| Formula | Space group | Theory | ΔH_mix relative to TiRh (P4/mmm) and VRh (P4/mmm) [meV per atom] |
|---|---|---|---|
| TiVRh2 | P4/mmm | RPA@r2SCAN | 37.84 |